Crystal  Case  Method  Remark  Result
Ru(0001)-(2×2) with 0.25 ML of O in hcp sites  Cl atom (in CH3ClSi; bonded to Si, and to Ru of the surface) of reacted SiMeCl3 (split into CH3ClSi (on O and Ru) and 2 × Cl (on Ru)), adsorbed at an areal density of 0.99/nm²  PBEsol ΔSCF on r²SCAN+rVV10 geometries  its lab check passed, but had no case like this; other products may be lower  BE(Cl 2p3/2) relative to the Fermi edge with single-line experimental calibration 198.80 eV
amorphous SiO2 surface with OH at an areal density of 4.1 nm⁻²  Cl atom (in ClOV; bonded to V) of the adsorbed product of the step O-H* + O-VOCl2* → (O)2VOCl* + HCl (earlier: VOCl3 binds at O-H and loses Cl as HCl), adsorbed at an areal density of 0.69/nm²  HSE06 ΔSCF on r²SCAN+rVV10 geometries  its lab check passed, but had no case like this; one small patch, and a learned potential made the glass; the surface is metastable, as it has a lower form; the product may have lower forms  Cl 2p3/2 core-level binding energy (CLBE, from the surface's pre-adsorption vacuum level, aligned to one measured peak) 205.61 eV